At the r2SCAN meta-GGA level, tetragonal PtAuIn<sub>3</sub>Al (No. 129) shows a V/N of 21.4 Å^3/atom.

According to r2SCAN+U, orthorhombic MgNi<sub>2</sub>O<sub>4</sub> (No. 74) has a volumetric mass density of 4.91 g/cm3.